First-principles data

CCSD(T)//ωB97X-D3(BJ) predicts that gaseous Hacnac (name: 4-methylamino-3-penten-2-one) (remark: more diffuse functions might bind the anion more; the ion is at best metastable; a dipole-bound anion wouldn't show in this basis) has an EA (adiabatic) of -0.37 eV.

HSE06//r²SCAN+rVV10 predicts that AlN(10-10) + 6.5 F/nm² (adsorbed on the bare surface) (surface area of 0.93 nm² per cell) (remark: a rebuilt layer, which a real surface needn't reach) has a change in vacuum level on surface modification, aligned to the potential in the slab interior of 1.20 eV.

HSE06 predicts that N on O's site in InGaZnO4 (space group P2/m) (Ga and Zn ordered in rows, charge +1, spin 1, on the O site with 2 Ga and 2 Zn at a mean 1.99 Å, about Cs symmetry, nucleus: Ga with 4 O at 1.84 to 1.88 Å, 2.67 Å from the atom with the most spin) (remark: this charge is never the stable one; the isotropic part lacks core polarization) has a ⁶⁹Ga A-tensor eigenvalue of least magnitude of -27.8 MHz, a ⁶⁹Ga A-tensor eigenvalue of intermediate magnitude of -29.6 MHz and a ⁶⁹Ga principal hyperfine coupling constant (largest in magnitude) of -29.7 MHz.

r²SCAN+rVV10 gives the reaction O-H* + HfCp2Cl2 → O-Hf(C5H5)Cl2* + CpH (HfCp2Cl2 = dichlorobis(cyclopentadienyl)hafnium) on non-crystalline SiO2 with 4.1 surface OH groups per square nanometer (A = 1.45 nm² per cell) (remark: one patch of a glass that a learned potential made; the slab has a lower form) a Bader atomic charge of the Hf atom taking part in the reaction, at the transition state of 2.42 e.

r²SCAN + a Boltzmann size-effect model predicts that LiC6 (space group P6/mmm) ((0001) top surface, current in that plane and perpendicular to [11-20], single crystal with fully diffuse surfaces) (remark: not checked against measurements; its bulk resistivity comes from a calculation that missed its lab check) has a 295 K resistivity of a 5 nm-thick film of 7.15 μΩ cm, a 295 K resistivity of a 10 nm-thick film of 4.80 μΩ cm and a 295 K resistivity of a 20 nm-thick film of 3.51 μΩ cm.

r²SCAN+rVV10 predicts that one Cr atom on free-standing monolayer 1H-WSe2 with two Se vacancies, one in each face and as close as they can be (where it lands) has a QTAIM charge of Cr of 0.69 e, a site-projected moment of Cr (Hirshfeld scheme) of 4.14 μB, a total magnetic moment of 4 μB and a shortest chromium–tungsten distance of 2.71 Å.

PBE0-D3(BJ)//ωB97X-D3(BJ) gives the gas-phase reaction TiF4 + HCl → TiClF3 + HF (remark: the same calculation in ωB97M-V missed its lab check on transition metals' reaction enthalpies) a reaction enthalpy ΔHr (298 K) of 24.8 kJ/mol.

transition-state theory on rev-vdW-DF2//r²SCAN+rVV10 gives the reaction GeH4(g) → GeH3* + H* (dissociative adsorption) at two neighbouring rebonded atoms at a step's foot (bare Si and bare Si) on clean Si(001)-2×1 with rebonded SB steps (4.73 nm² cell) (remark: r2SCAN+rVV10 missed its lab check on barriers; other bonds change too; the steps were kept buckled, though a level form with spins is lower in some methods) a log10 of the rate coefficient in s⁻¹ for crossing the barrier out of the adsorbed state at 400 °C of 10.6, a log10 of the rate coefficient in s⁻¹ for crossing the barrier out of the adsorbed state at 600 °C of 10.9, a log10 of the rate coefficient in s⁻¹ for crossing the barrier out of the adsorbed state at 800 °C of 11.1 and a log10 of the rate coefficient in s⁻¹ for crossing the barrier out of the adsorbed state at 1000 °C of 11.3.

HSE06 on r²SCAN geometries predicts that an In atom (bonded to 6 O at 2.08 to 2.58 Å) in amorphous In-Ga oxide (In:Ga = 1:1) (defect-free, quenched sample 2) (remark: such values missed their lab check, which had only other elements; a learned potential made the glass) has a C_Q (e²qQ/h) of ¹¹⁵In of 327 MHz.

vdW-DF2 gives NF3 adsorbed on bare Rh(111) (coverage 1.01 per nm², reacted: split into N (on Rh) and 3 × F (on Rh), 3 F-N bonds opened) (remark: the same calculation in r2SCAN+rVV10 missed its lab check; other products may be lower) a ΔE_ads, reactive, from the gas phase (exothermic < 0) of -6.51 eV.

HSE06 ΔSCF predicts that a Si atom (bonded to 1 H at 1.47 Å, 2 O at 1.62 to 1.63 Å and 1 Si at 2.39 Å; bonded to the added H; 0.1 Å into the amorphous SiO2 from the Si/SiO2 interface at the channel's upper face) at interstitial H (charge +1; 1.3 Å into the amorphous SiO2 from the Si/SiO2 interface at the channel's upper face) in a stack of Si(001)/SiO2/HfO2 stack (remark: atoms' shifts narrowly missed their lab check; one small model of the interface; the frozen core made Si's shifts 12% too large in test molecules; includes this model's interface dipole) has a silicon 2p core-electron binding energy relative to its average inside the Si with the defect absent of 2.22 eV.

HSE06 ΔSCF gives a Si atom (bonded to 4 C at 1.86 to 1.95 Å; 1.5 Å into the 4H-SiC from the interface at the C face (000-1) of 4H-SiC) in a stack of Al2O3 on 4H-SiC(0001) (remark: atoms' shifts narrowly missed their lab check; one small model of the interface; the frozen core made Si's shifts 12% too large in test molecules) an EB − ⟨EB⟩ for Si 2p (average taken inside the 4H-SiC) of -0.09 eV.

r²SCAN predicts that the N(O) defect in bixbyite yttria (charge -1, C1 symmetry, atom: the defect's N, with 4 Y as neighbours) has a largest principal self-force constant with all other atoms frozen of 18.7 eV/Å², an on-site IFC (intermediate axis, other atoms fixed) of 12.4 eV/Å² and an on-site IFC (softest axis, other atoms fixed) of 10.7 eV/Å².

r²SCAN gives the V_Al–H complex in hexagonal vanadium aluminum carbide (space group P6_3/mmc) (nearest neighbors of H: 3 V) (remark: rough, from a coarse k-mesh) a V_rel of -1.1 Å³.

r²SCAN+rVV10 predicts that a 5-atom Co cluster on a single sheet of h-BN (lowest-energy structure found, unreacted with the surface) (remark: this method missed its lab check; the reference is hcp Co, though this method puts fcc lower) has an energy per atom relative to the bulk metal of 2.53 eV.

HSE06 gives a Si vacancy near the heterointerface of Si0.5Ge0.5 coherently grown on Si(001) (3.4 Å from interface 1 into the Si, bonded to 4 Si atoms) (remark: one site in one model; this method missed its lab check) an A_iso(29Si) of the atom with the highest spin population, q = +1 of -286.7 MHz.

r²SCAN+rVV10 gives the reaction Si-N + H2S → Si-SH + H-N of one molecule with one Si-N bond in glassy Si3N4 (in the pre-reaction complex at one representative 1.74 Å Si–N bond, attacked Si coordinated by 4 N, leaving N by 3 Si at 109° and 130° to that bond) (remark: a learned potential made the glass; other bonds change too) a distance of the departing nitrogen atom from the attacked silicon atom of 1.73 Å, an internuclear distance r between the attacked silicon and the sulfur of the attacking molecule of 3.03 Å, a d(S_molecule–H_transferred) of 1.34 Å and a r(leaving N···transferred H) of 2.48 Å.

RPBE//rev-vdW-DF2 gives cyclo[CH(CH(CH3)2)CH2CH2CH(CH3)CH2CH2] adsorbed on Ru(10-11) (remark: the same calculation in rev-vdW-DF2 missed its lab check) an adsorbate binding energy (negative = attractive) of 0.43 eV and a formation energy referenced to gas-phase CH4 and H2 of 8.48 eV.

B3LYP-D4/C-PCM with no outer waters predicts that aqueous [Fe(C2H6O7P2)(H2O)4] (octahedral, quintet, ligand bound by 2 phosphoryl O, protonated at alcohol O and phosphoryl O ×2; ligand, in any protonation state: 1-hydroxyethane-1,1-diphosphonate) has an O–H bond length for the most positively charged H of 0.971 Å, a vibrational zero-point energy of 539.1 kJ/mol and a number of atoms coordinated to Fe of 6.

transition-state theory with Eckart tunneling on PW6B95-D3(BJ)//ωB97X-D3(BJ) gives the gas-phase reaction HfCp2Cl2 + Si(OH)(CH3)(OSiH3)2 → Hf(OSi(CH3)(OSiH3)2)Cp2Cl + HCl (second reactant: a molecular model of a silanol beside a methyl; surface modeled: a low-k organosilicate) (remark: not checked against measurements; overstated, as the saddle lies below the reactants) a log10 of the high-pressure-limit rate constant (cm³ molecule⁻¹ s⁻¹) at 100 °C of -16.2, a log10 of the high-pressure-limit rate constant (cm³ molecule⁻¹ s⁻¹) at 200 °C of -16.6, a log10 of the high-pressure-limit rate constant (cm³ molecule⁻¹ s⁻¹) at 300 °C of -16.8 and a log10 of the high-pressure-limit rate constant (cm³ molecule⁻¹ s⁻¹) at 400 °C of -16.9.

r²SCAN+rVV10//rev-vdW-DF2 predicts that loss of one Br atom from adsorbed MoO2Br2 to the surface, forming MoO2Br* and Br*, on Si-terminated MoSi2(112) in the tetragonal phase (remark: the same calculation in rev-vdW-DF2 missed its lab check; the top lies below the separated reactants or products) has an activation barrier relative to the adsorbed reactant of -0.08 eV and a transition-state energy referenced to the vapour-phase reactant of -3.42 eV.

LAK on r²SCAN geometries gives a metal with a share of the trapped electrons at an O vacancy holding one H (charge -1; with two electrons trapped on metals) in a-InGaZnO (In:Ga:Zn = 1:3:6) (remark: such values missed their lab check; a learned potential made the glass; most sites may ionize in a larger cell; some sites include a lasting rearrangement of the glass; most sites are probably less stable than at charge +1) a zinc-67 quadrupolar coupling magnitude C_Q averaged across 9 sites where the atom is zinc of 29.3 MHz, a ⁶⁷Zn C_Q magnitude (min of 9 Zn sites) of 8.7 MHz, a ⁶⁷Zn NMR quadrupolar coupling magnitude abs(C_Q), highest of 9 Zn sites of 50.5 MHz and a variability (1 SD) in the magnitude of the ⁶⁷Zn QCC (C_Q) across 9 Zn-occupied sites of 14.7 MHz.

r²SCAN predicts that a substitutional nitrogen impurity (N_O) in amorphous In-Ga-Zn-O of composition In:Ga:Zn = 3:1:2 (In–O bond distances of 2.08, 2.09 and 2.12 Å at this oxygen site before the defect is introduced) (remark: a learned potential made the glass; not checked against measurements, and a related check on crystals missed; a single hole may be bound too weakly; one site in one model) has a donor level (+/0) below Ec of 0.85 eV and a donor level (+/0) above Ev of 0.22 eV.

HSE06 gives the Al(Ti) defect in anatase titania (space group I4_1/amd) (charge 0, spin 1/2, about Cs symmetry, nucleus: Ti with 6 O at 1.88 to 2.28 Å, 2.28 Å from the atom with the most spin) (remark: a lower, rearranged state exists) a ⁴⁷Ti Fermi contact term a_iso of 1.78 MHz, an A_dip(⁴⁷Ti) (A∥ = A_iso + 2A_dip) of 0.04 MHz, an e²qQ/h of ⁴⁷Ti of 29.4 MHz, an electric field gradient asymmetry parameter of 0.02, a Voronoi spin population of the atom of -0.009 electrons and a local s-channel spin population (PAW-sphere projection) of -0.001 electrons.